{"formula": "intermetallic CaIn2Bi2", "sg": "P63/mmc", "case": "(0001) face, 9.2 Å slab", "xc": "DFT (PBEsol)", "surface energy [J/m2]": 0.56}
{"formula": "LuFe4Ge2", "sg": "P42/mnm", "case": "(100) surface, 10.5 Å film", "xc": "hybrid DFT (HSE06)", "calculated band gap [eV]": 0.00}
{"formula": "Hf1 P1 Te1", "sg": "Immm", "xc": "hybrid DFT (HSE06)", "remark": "doubtful: it includes the strain energy of another functional's geometry", "formation energy [eV/atom]": -0.98}
{"formula": "At1 F1 Ra1", "sg": "P4/nmm", "xc": "DFT (PBEsol)", "bulk modulus [GPa]": 29}